PbBrI in P3m1 was studied in rev-vdW-DF2, where its cell parameter a equals 4.495 Å, its lattice constant c equals 6.639 Å, its density equals 5.919 g cm⁻³, its average nearest-neighbour interatomic distance equals 3.127 Å and its average interlayer distance d equals 6.639 Å. Within PBEsol, the (001) surface of CoFe in Imma (t_film = 11.9 Å) is found to have an average nearest-neighbour interatomic distance of 2.400 Å, a film thickness t from the outermost nuclear positions of 10.03 Å and a separation of the closest pair of atoms of 2.350 Å. Within LDA, the (100) surface of ordered Mg0.2Zn0.8S in Imm2 (t_film = 3.8 Å) (remark: doubtful: it includes the strain energy of another functional's geometry) is found to have a surface energy of 0.61 J/m^2. Within MACE-MPA-0 (machine-learned potential), I incorporated on the Te sublattice (ITe) in SnGeSeTe in R3m (on 1 of 7 sublattice sites) is found to have a substitution energy of -0.09 eV.